Calculated properties

Within DFT-PBEsol, TiGa2Al3 [P-4m2] is found to have a wavenumber of the lowest-lying optical phonon at the Brillouin zone centre (negative if imaginary) of 91.48 cm-1.

Within DFT-PBEsol, BaSrZnTeO6 [F-43m, no. 216] (remark: doubtful) is found to have an εs of 24.6.